First-principles data

crystal  space group  system  theory  result
cubic tungsten (W)  Im-3m, no. 229  ledge along [0-11] characteristic of vicinal planes tilted towards (100) from the (211) face, no reconstruction, monolayer-high, from the (411) vicinal surface with 4.6 Å wide terraces  DFT (PBEsol)  decrease in step formation energy per step period upon structural relaxation 27 meV; number of extra broken bonds per step period relative to the terraces (3.28 Å cutoff) 0.67; translational period parallel to the ledge 4.46 Å; step height 1.29 Å
Co  P63/mmc  step along [1-210] (that of faces tilted towards (10-10)) on the (10-11) surface, unreconstructed, terrace ending in a close pair of planes, one layer high, from the vicinal (40-43) surface with terraces 17.0 Å wide, lowest-energy edge termination in PBEsol, whose least coordinated atom is Co with 8 neighbours  DFT (PBEsol)  decrease in step formation energy per step period upon structural relaxation 28 meV; number of extra broken bonds per step period relative to the terraces (2.92 Å cutoff) 0.56; translational period parallel to the ledge 2.45 Å; step height 1.87 Å